Simulation summary

* α-cristobalite SiO2(101) with 4.9 single silanols per nm², Cl atom (bonded to Al; accepting an H bond from O; one of 2 alike) of intact adsorbed AlMeCl2, coverage 0.61 per nm²: PBEsol ΔSCF on r²SCAN+rVV10 geometries (remark: its lab check passed, but had no case like this) Cl 2p3/2 BE (vs. E_vac of the adsorbate-free surface, one-point calibration to experiment) 204.80 eV
* half-monolayer (2×1) phase of O in triply coordinated sites on Mo(110), Cl atom (bonded to Mo, and to 2 Mo of the surface; one of 2 alike) of intact adsorbed MoCl5, surface coverage 0.89 nm⁻²: PBEsol ΔSCF on r²SCAN+rVV10 geometries (remark: its lab check passed, but had no case like this; partly dissociated, with a bond stretched by over 18%; at best metastable, as a reacted form is lower) Cl 2p3/2 core-level binding energy (CLBE, Fermi-level reference, aligned to one measured peak) 199.10 eV
* (NH2 + H)/Si(100)-(2×1) (one pair per dimer, all NH2 on one side of the row), Cl atom (bonded to Mo; one of 2 alike) of intact adsorbed MoO2Cl2, surface coverage 0.85 nm⁻²: PBEsol ΔSCF on r²SCAN+rVV10 geometries (remark: its lab check passed, but had no case like this; at best metastable, as a reacted form is lower) Cl 2p3/2 BE (vs. E_vac of the adsorbate-free surface, one-point calibration to experiment) 202.56 eV
* clean Ru(0001), Cl atom (bonded to 3 Ru of the surface) of reacted AlCl3 (split into AlCl2 (on Ru) and Cl (on Ru)), surface coverage 0.99 nm⁻²: PBEsol ΔSCF on r²SCAN+rVV10 geometries (remark: its lab check passed, but had no case like this; other products may be lower) Cl 2p3/2 core-level binding energy (CLBE, Fermi-level reference, aligned to one measured peak) 198.93 eV
* bare monoclinic HfO2(-111), Cl atom (bonded to Al, and to Hf of the surface) of intact adsorbed AlMe2Cl, coverage 0.76 per nm²: PBEsol ΔSCF on r²SCAN+rVV10 geometries (remark: its lab check passed, but had no case like this) Cl 2p3/2 BE (vs. E_vac of the adsorbate-free surface, one-point calibration to experiment) 204.30 eV
* bare amorphous InGaZnO4, Cl atom (in a molecule with no bond to the surface; bonded to 2 F) of intact adsorbed ClF3, coverage 0.86 per nm²: PBEsol ΔSCF on r²SCAN+rVV10 geometries (remark: its lab check passed, but had no case like this; one small patch, and a learned potential made the glass; partly dissociated, with a bond stretched by over 18%; at best metastable, as a reacted form is lower; less sure, as electrons probably drifted into a level that the hole pulls down; a charge-transfer final state, so the main line may lie higher) Cl 2p3/2 BE (vs. E_vac of the adsorbate-free surface, one-point calibration to experiment) 209.25 eV
* clean Al(111), Cl atom (bonded to Si, and to Al of the surface; one of 2 alike) of intact adsorbed SiH2Cl2, surface coverage 0.91 nm⁻²: PBEsol ΔSCF on r²SCAN+rVV10 geometries (remark: its lab check passed, but had no case like this; partly dissociated, with a bond stretched by over 18%; at best metastable, as a reacted form is lower) Cl 2p3/2 core-level binding energy (CLBE, Fermi-level reference, aligned to one measured peak) 198.91 eV
* amorphous Al2O3 with a surface fluorine density of 7.2 nm⁻², Cl atom (bonded to Ti, and to Al of the surface; Cl-Ti 2.66 Å, Cl-surface Al 2.30 Å) of intact adsorbed TiCl4, surface coverage 0.90 nm⁻²: PBEsol ΔSCF on r²SCAN+rVV10 geometries (remark: its lab check passed, but had no case like this; one small patch, and a learned potential made the glass; the surface is metastable, as it has a lower form; partly dissociated, with a bond stretched by over 18%; a bond of the surface opens) Cl 2p3/2 BE (vs. E_vac of the adsorbate-free surface, one-point calibration to experiment) 205.99 eV